According to transition-state theory on r2SCAN+rVV10 (no better than guessing on published processes), the initial uptake of dichlorobis(cyclopentadienyl)hafnium after the inhibitor bis(dimethylamino)dimethylsilane (100 Pa; a full layer wherever it stays) on clean Ru(0001) surface versus an a-HfO2 surface with 6.7 OH groups per nm² (partial pressure of the precursor: 10 Pa) (remark: this method missed its lab check on sticking probabilities; first steps on ideal surfaces, not a film's selectivity; one patch of a glass that a learned potential made; the limits are for a further step that takes 1 s or no time; this approach missed its lab check on selectivity; uptake on HfO2 is rough; uptake on Ru(0001) is rough) has a lower estimate of log10 of the relative uptake rate, Ru(0001) vs. HfO2, at T = 150 °C of 3.0, a lower estimate of log10 of the relative uptake rate, Ru(0001) vs. HfO2, at T = 250 °C of 1.9, a lower estimate of log10 of the relative uptake rate, Ru(0001) vs. HfO2, at T = 350 °C of 1.1, an upper bound for the uptake rate on Ru(0001) relative to that on HfO2, as log10, at 150 °C of 5.7, an upper bound for the uptake rate on Ru(0001) relative to that on HfO2, as log10, at 250 °C of 3.9 and an upper bound for the uptake rate on Ru(0001) relative to that on HfO2, as log10, at 350 °C of 2.7.